First-principles data

hexagonal La2O3 (space group P-3m1), Hf on La's site next to interstitial O, charge +2, spin 1/2, about C1 symmetry, nucleus: La with 8 O at 2.34 to 3.14 Å, 4.88 Å from the atom with the most spin by r2SCAN on HSE06 geometries (remark: the isotropic part lacks core polarization) → isotropic ¹³⁹La hyperfine coupling a 11.0 MHz, axial ¹³⁹La hyperfine coupling b (A∥ = a + 2b) 6.00 MHz